First-principles data

AuRuF6 in C2/m by r²SCAN+rVV10 → electron effective mass along a 2.5 m_0, electron mass parallel to the b-axis 21 m_0
CrF3 in R-3 by r²SCAN+U+rVV10 → effective mass of electrons in the (001) plane 4.2 m_0
C15H15N3O3S in P-1, no. 2 by r²SCAN+rVV10 → electron effective mass at 2° from the b axis 1.2 m_0
Tl2SeO3 in C2/m, no. 12 by r²SCAN+rVV10 → me* (⊥ ab) 0.37 m_0, electron mass parallel to the b-axis 0.75 m_0, electron effective mass along a 1.1 m_0
EuRbSb in P4/nmm, no. 129 by r²SCAN+rVV10 → effective mass of electrons in the (001) plane 1.0 m_0, electron effective mass along c 0.62 m_0
TiPtSr2O6 in P2_1/c, no. 14 by r2SCAN → me* (⊥ ab) 0.32 m_0, electron effective mass along a 0.56 m_0, electron mass parallel to the b-axis 0.58 m_0
GaCdSbS in R3m, no. 160 by r²SCAN+rVV10 → effective mass of electrons in the (001) plane 0.14 m_0, electron effective mass along c 0.11 m_0
Cu5Mn2P4O18H2 in P-1, no. 2 by r²SCAN+U → effective mass of electrons at an angle of 8° to the crystallographic c axis 12 m_0